Simulation summary

Formula; Case; Functional; Remark; E_th (thermochemical, 0 K) [eV]
gas-phase dissociative electron attachment e⁻ + GeCl4(NMe3) → GeCl4⁻ + NMe3; -; B2GP-PLYP-D3(BJ)//ωB97X-D3(BJ); not checked against measurements; -1.55
electron-impact dissociative attachment of GeH2F2 gas forming GeHF2 and H⁻; -; CCSD(T)//ωB97X-D3(BJ); not checked against measurements; 2.90
gas-phase DI channel e⁻ + GeClI3 → 2e⁻ + GeClI2⁺ + I; -; ωB97M-V//ωB97X-D3(BJ); not checked against measurements; 10.14
ion-pair production in the gas phase (e + IrF2Cl2 → IrF2Cl⁺ + Cl⁻ + e); -; PBE0-D3(BJ)//ωB97X-D3(BJ); "not checked against measurements; a ground state's spin is unsure"; 9.45
gas-phase dissociative ionization e⁻ + AlH3(thf) → AlH3 + THF⁺ + 2 e⁻; thf: tetrahydrofuran; ωB97M-V//ωB97X-D3(BJ); not checked against measurements; 10.28
gas-phase DI channel e⁻ + GaCl2(NH3) → 2e⁻ + GaCl(NH3)⁺ + Cl; -; PBE0-D3(BJ)//ωB97X-D3(BJ); not checked against measurements; 10.63
the gas-phase ion-pair formation e⁻ + Ge(vinyl)2 → Ge(vinyl)⁺ + C2H3⁻ + e⁻; -; CCSD(T)//ωB97X-D3(BJ); not checked against measurements; 9.44
gas-phase dissociative ionization e⁻ + BMe(OH) → BMe⁺ + OH + 2 e⁻; -; ωB97M-V//ωB97X-D3(BJ); not checked against measurements; 13.86
the gas-phase dissociative ionization e⁻ + BMe2Cl → BMeCl + CH3⁺ + 2 e⁻; -; B2GP-PLYP-D3(BJ)//ωB97X-D3(BJ); not checked against measurements; 14.16
electron-impact dissociative attachment of LaH3 gas forming LaH2 and H⁻; -; B2GP-PLYP-D3(BJ)//ωB97X-D3(BJ); not checked against measurements; 2.28
gas-phase dissociative ionization e⁻ + SiH2(iBu) → SiH2⁺ + iBu + 2 e⁻; -; CCSD(T)//ωB97X-D3(BJ); not checked against measurements; 11.72
gas-phase dissociative ionization e⁻ + OEt → C2H5 + O⁺ + 2 e⁻; parent molecule: ethoxyl radical; r2SCAN-D4//ωB97X-D3(BJ); "not checked against measurements; a structure keeps a stray imaginary mode"; 17.67